According to r2SCAN+D3(BJ), rhombohedral SnCdK2Br6 (#146) (remark: doubtful: it includes the strain energy of another functional's geometry) has an energy of formation of -1.52 eV/atom.
According to PET-OMat-S (machine-learned potential), orthorhombic Al2Cr3B2 (#65) (remark: not the ground state) has an energy of formation of -0.34 eV/atom.